Calculated properties

| Compound | Symmetry | System | Method | Remark | Result |
|---|---|---|---|---|---|
| full-Heusler Co2FeAl | - | Zn(Fe), 1 in 8 | DFT-PBEsol | - | substitutional energy 0.26 eV |
| Hf2WGa2 | P4/mbm | (100) surface, 10.3 Å film | v2-sregTM | - | calculated E_gap 0.00 eV |
| MoIr3Al2 | P4/mmm | - | r2SCAN+SOC | - | density of states within about 0.2 eV of the Fermi energy 0.239 states/eV per atom |
| CrSb3S8 | R-3m | neutral Cr-on-Sb antisite, 24-atom cell, from the pure elements | r2SCAN+rVV10 | doubtful: it includes the strain energy of another functional's geometry | E_f -1.80 eV |